DFT results

We ran HISS on Pt2CuAl (space group I4/mmm, #139) and found that its average volume per atom is 13.7 Å³ per atom. We ran LDA on Sr2NiCuSb2 (space group P-6m2, #187) ((0001) in-plane biaxial strain of +1.2%) and found that its average volume per atom is 24.3 Å³ per atom.